Formula	Space group	System	observed	Functional	Result
HgGeSb₂	I4̄2d	-	-	r²SCAN+rVV10	ρ 6.92 g/cm3; signed distance to the hull of all other phases (positive above) 97 meV per atom; cohesive energy (E_coh) 2.50 eV per atom; density of states at the Fermi level 0.02 per eV per atom
YHfN₂Cl	P3m1	-	-	DFT-r2SCAN	ρ 6.27 g/cm3; signed distance to the hull of all other phases (positive above) 48 meV per atom; cohesive energy (E_coh) 6.36 eV per atom
Ca5YPbCBiO	Pmmm	-	-	revTPSS	ρ 5.15 g/cm3; density of states at the Fermi level 0.05 per eV per atom
BePt₂S₃	I4̄m2	-	-	DFT-r2SCAN	ρ 7.92 g/cm3; signed distance to the hull of all other phases (positive above) 27 meV per atom
GdB3O6	R-3c	-	-	DFT-r2SCAN	ρ 3.68 g/cm3; signed distance to the hull of all other phases (positive above) 132 meV per atom; cohesive energy (E_coh) 6.78 eV per atom
Pd6PH2	Cmcm	-	-	DFT-r2SCAN	ρ 10.22 g/cm3; signed distance to the hull of all other phases (positive above) 74 meV per atom; cohesive energy (E_coh) 3.84 eV per atom; density of states at the Fermi level 0.35 per eV per atom
(BF₃)(SOClF)(CF₄)₂	P1	-	-	r²SCAN+D4	ρ 2.11 g/cm3; signed distance to the hull of all other phases (positive above) 13 meV per atom
Na₂LiCl₂	P3̄m1	-	-	r²SCAN+rVV10	ρ 1.79 g/cm3; signed distance to the hull of all other phases (positive above) 56 meV per atom; cohesive energy (E_coh) 2.96 eV per atom; density of states at the Fermi level 0.11 per eV per atom
V2O3	Pbcn	-	V2O3 (R-3c): density = 4.84 g/cm³ (specific gravity), cohesive energy = 6.2 eV per atom (heat of atomization of crystalline solid)	DFT-r2SCAN	ρ 5.15 g/cm3; signed distance to the hull of all other phases (positive above) 48 meV per atom; cohesive energy (E_coh) 6.18 eV per atom; density of states at the Fermi level 0.31 per eV per atom
Ta₂Si₄O₁₃	P321	-	-	DFT-r2SCAN	ρ 3.67 g/cm3; cohesive energy (E_coh) 6.72 eV per atom
Bi₃Al₅O₁₂	Ia3̄d	-	-	DFT-r2SCAN	ρ 6.86 g/cm3; signed distance to the hull of all other phases (positive above) 59 meV per atom; cohesive energy (E_coh) 5.46 eV per atom
BP	R3m	-	BP (F-43m): cohesive energy = 984 kJ/mol (heats of formation); BP (cubic, F-43m): density = 2.9 g/cm³ (298 K)	r²SCAN+rVV10	ρ 2.98 g/cm3; signed distance to the hull of all other phases (positive above) 7 meV per atom; cohesive energy (E_coh) 5.41 eV per atom
CdAl₂S₄	Pc	-	CdAl2S4 (defect chalcopyrite, I-4): density = 3.04 g/cm³ (298 K)	DFT-r2SCAN	ρ 3.07 g/cm3; signed distance to the hull of all other phases (positive above) -39 meV per atom; cohesive energy (E_coh) 4.03 eV per atom
TlAlO₂	R32	-	-	r²SCAN+rVV10	ρ 7.47 g/cm3; signed distance to the hull of all other phases (positive above) -3 meV per atom; cohesive energy (E_coh) 5.30 eV per atom
MnTe₂	P3̄m1	-	MnTe2 (Pa-3): density = 6.15 g/cm³ (from lattice constant)	DFT-r2SCAN	ρ 6.29 g/cm3; signed distance to the hull of all other phases (positive above) 2 meV per atom; cohesive energy (E_coh) 2.99 eV per atom; density of states at the Fermi level 0.41 per eV per atom
V3CuZn	P4/nmm	-	-	DFT-r2SCAN	ρ 7.05 g/cm3; signed distance to the hull of all other phases (positive above) 14 meV per atom; cohesive energy (E_coh) 3.91 eV per atom; density of states at the Fermi level 0.79 per eV per atom
ScRuGe	P6̄2m	-	-	DFT-r2SCAN	ρ 7.51 g/cm3; signed distance to the hull of all other phases (positive above) -119 meV per atom; cohesive energy (E_coh) 5.58 eV per atom; density of states at the Fermi level 0.28 per eV per atom
WSi₂	P6₂22	spin-paired calculation	WSi2 (I4/mmm): density = 9.86 g/cm³	DFT-r2SCAN	ρ 9.92 g/cm3; cohesive energy (E_coh) 6.05 eV per atom; density of states at the Fermi level 0.034 per eV per atom
Ga₄BiSb₃	P4̄3m	-	-	DFT-r2SCAN	ρ 5.98 g/cm3; signed distance to the hull of all other phases (positive above) 4 meV per atom; cohesive energy (E_coh) 2.84 eV per atom; density of states at the Fermi level 0.00 per eV per atom
Ba₄Re₆O₁₉	I23	-	-	DFT-r2SCAN	ρ 7.90 g/cm3; signed distance to the hull of all other phases (positive above) 9 meV per atom; cohesive energy (E_coh) 5.92 eV per atom; density of states at the Fermi level 0.34 per eV per atom
Cu₂MgTe₂	P3̄m1	-	-	DFT-r2SCAN	ρ 6.19 g/cm3; signed distance to the hull of all other phases (positive above) 113 meV per atom; cohesive energy (E_coh) 3.16 eV per atom
Pd₆SiSe₂	P6̄2m	-	-	DFT-PBEsol	ρ 10.00 g/cm3; signed distance to the hull of all other phases (positive above) 20 meV per atom; density of states at the Fermi level 0.43 per eV per atom
YIr2Ge2	P4/nmm	-	-	DFT-r2SCAN	ρ 11.59 g/cm3; signed distance to the hull of all other phases (positive above) 8 meV per atom; cohesive energy (E_coh) 6.06 eV per atom; density of states at the Fermi level 0.45 per eV per atom
HfV(BO₃)₂	R3̄	-	-	r²SCAN+U	ρ 5.71 g/cm3; signed distance to the hull of all other phases (positive above) -5 meV per atom